compound  space group  system  functional  calculated band-gap energy [eV]
YAgS2  P212121  using the YAgSe2 cell parameters  DD-r²SCANH  3.55